Calculated properties

* cubic WMn2Si (tungsten manganese silicide) (Fm-3m): PET-OMat-S (machine-learned potential) bulk modulus 272 GPa
* orthorhombic ZnSi2O5 (Cmcm): rigid-ion Morse (force field) (remark: doubtful: it relaxed to a cell whose proportions differ from the given one's by over 8%) bulk modulus 154 GPa
* trigonal CdBiSb (cadmium bismuth antimonide) (P3m1): GGA-PBEsol bulk modulus 47 GPa
* tetragonal HfTa4Si3 (hafnium tantalum silicide) (I4/mcm): PET-OMat-S (machine-learned potential) bulk modulus 191 GPa
* monoclinic CaMg3C6 (calcium magnesium carbide) (Pm): HSE bulk modulus 85 GPa
* monoclinic Sc2BiSe (scandium bismuth selenide) (C2/m): r²SCAN bulk modulus 73 GPa
* CsCaHF2 (P4/mmm): r²SCAN bulk modulus 43 GPa
* hexagonal CrIr5 intermetallic (P-62m): GGA-PBEsol bulk modulus 374 GPa
* TlNO2 (P3121): GGA-PBEsol bulk modulus 27 GPa
* Ta2Ni3Al (P63/mmc): GGA-PBEsol bulk modulus 220 GPa
* rhombohedral CoPt2Pd intermetallic (R-3m): EAM (force field) bulk modulus 254 GPa
* orthorhombic Al4PAsSb2 (Amm2): r²SCAN bulk modulus 67 GPa
* monoclinic CuZnAg4La8Mg2 (P2/m): PET-OMAD-S (machine-learned potential) bulk modulus 49 GPa
* monoclinic PtTa2Te6 (platinum tantalum telluride) (C2/m): rVV10 bulk modulus 34 GPa
* trigonal BaCaAg2As2 (barium calcium silver arsenide) (P-3m1): vdW-DF2 bulk modulus 42 GPa
* trigonal Pd2NiTe6 (palladium nickel telluride) (P-31m): PET-OMat-S (machine-learned potential) bulk modulus 54 GPa